Simulation summary

Task: estimate the DFT-r2SCAN result for Zr₄Re₂N(211) (Fd3̄m).
Answer: surface energy 2.31 J/m2

Q: What does DD-r2SCANH with spin-orbit coupling give for Sr6ScGa(BO3)6 (R-3)?
A: The calculated band gap is 8.53 eV.